Computed values

half-Heusler LuNiSb (F-43m), share: 40
functional: HSE06 with 40% exact exchange
band gap by HSE06 with 40% exact exchange: 0.44 eV

AuKTe (P6_3/mmc, #194), share: 40
functional: HSE06 with 40% exact exchange
band gap by HSE06 with 40% exact exchange: 0.57 eV